Rb$_{2}$TeO$_{2}$F$_{4}$ [I4/m, tetragonal], strontium replacing rubidium, 1-in-8 replacement; DFT-r2SCAN; substitutional energy -1.2 eV
ordered CdSe$_{0.5}$Te$_{0.5}$ [Pmn2$_{1}$, orthorhombic]; DFT (LDA) (remark: doubtful: it includes the strain energy of another functional's geometry); E$_{f}$ -0.4 eV per atom
Ir4CuAl5 [P4/mmm], (101) surface, 8.8 Å film; DFT-r2SCAN; workfunction 4.2 eV
SrMgBiI [R-3m, rhombohedral], ultrathin sheet, 1 layer thick; SCAN; valence band maximum below the vacuum level 5.1 eV
PdZn$_{5}$ [P-62m, hexagonal], neutral palladium vacancy defect, calculated in a cell of 36 atoms; mBEEF; electronic DOS in a window of about ±0.4 eV centered on the Fermi energy 0.249 states/eV per atom
HfTi3C2N2 [P4mm], V substituting for Ti (site 1 of 3), 1 in 12; DFT-PBEsol; electronic DOS in a window of about ±0.4 eV centered on the Fermi energy 0.317 states/eV per atom; spin polarization near the Fermi level 3.93 %; net μ$_{spin}$ per cell 0.613 μ_B; maximum atom-resolved spin moment 0.676 μ_B
SrPdSb [P6$_{3}$/mmc, hexagonal]; DFT-HSE06; electronic DOS in a window of about ±0.4 eV centered on the Fermi energy 0.570 states/eV per atom
Sr$_{4}$Ca$_{3}$, thin film exposing the (110) face, thickness ≈ 10 Å, indexed as {110} in the underlying cubic cell, Y substituted for the outermost Ca; vdW-DF-cx; electronic DOS in a window of about ±0.2 eV centered on the Fermi energy 1.507 states/eV per atom
ScPd$_{4}$As$_{2}$ [P4$_{2}$/mnm, tetragonal], phosphorus replacing arsenic, 1-in-8 replacement; PET-OMat-S (machine-learned potential); substitutional energy -0.7 eV
PtPdSi$_{2}$ [P2$_{1}$/m, monoclinic], -2% biaxial strain in the (100) plane, indexed on the ordered cell; DFT-PBEsol; electronic DOS in a window of about ±0.4 eV centered on the Fermi energy 0.246 states/eV per atom
Y$_{6}$Bi$_{5}$Te [C2/m, monoclinic]; SevenNet-0 (machine-learned potential); lowest Γ-point phonon frequency excluding acoustic modes (imaginary reported as negative) 21.64 cm⁻¹
CaCuO2 [Cmmm]; rev-vdW-DF2; electronic DOS in a window of about ±0.4 eV centered on the Fermi energy 0.189 states/eV per atom
Hf3Ta3NbC7 [P1]; DFT-r2SCAN; electronic DOS in a window of about ±0.4 eV centered on the Fermi energy 0.259 states/eV per atom
Mg$_{3}$RhAl$_{3}$Si$_{2}$(10-10) surface [P-62m, hexagonal], 17.4 Å thick film; DFT-PBEsol; electronic DOS in a window of about ±0.2 eV centered on the Fermi energy 0.336 states/eV per atom
Pd$_{3}$Au$_{8}$ [C2/m, monoclinic]; DFT-r2SCAN; minimum atomic pair distance r$_{min}$ 2.821 Å
trigonal WVS3Se [P3m1]; HISS; maximum atom-resolved spin moment 1.269 μ_B
Pt$_{5}$Au(110) surface [P4/mmm, tetragonal], 9.9 Å thick film; TM (remark: doubtful); electronic DOS in a window of about ±0.2 eV centered on the Fermi energy 1.477 states/eV per atom
Mg$_{2}$HgSe$_{3}$(010) surface [Cc, monoclinic], 6.4 Å thick film; r²SCAN+SOC (remark: doubtful: it includes the strain energy of another functional's geometry); surface energy σ 0.4 J m-2
LaNiN [P4$_{2}$/mmc, tetragonal], oxygen replacing nitrogen, 1-in-8 replacement; r²SCAN+rVV10; substitutional energy -2.2 eV
TlIO$_{4}$ [I4$_{1}$/a, tetragonal]; HISS; theoretical E$_{gap}$ 4.3 eV
Ti$_{4}$Ni$_{2}$P$_{3}$ [Amm2, orthorhombic]; DFT-PBEsol (remark: without LO-TO splitting); highest optical phonon frequency at Γ 441 cm⁻¹
Al$_{2}$SiTe(110) surface [I-42d, tetragonal], 6.3 Å thick film; r²SCAN+SOC (remark: doubtful: it includes the strain energy of another functional's geometry); surface energy σ 0.8 J m-2
RuRh$_{7}$Pt$_{4}$ [P-3m1, trigonal]; DFT-PBEsol; K$_{0}$ 296 GPa
Ag$_{2}$TlInS$_{4}$ [I-4, tetragonal]; BEEF-vdW; E$_{f}$ -0.3 eV per atom